Computed values

Crystal & System & Functional & Remark & Infrared intensity (per cell, field normal to the surface) [km/mol] \\
\hline
clean, 2×1-reconstructed (001) face of silicon & band of the scissor of PH2 bonded to Si (one mode per cell) at the reacting site after the step PH3(g) → PH2* + H* (at the two atoms of one dimer (bare Si and bare Ge)), lateral cell size 2.4 nm² & r²SCAN+rVV10 & not checked against measurements; the product may have lower forms & 2.1 \\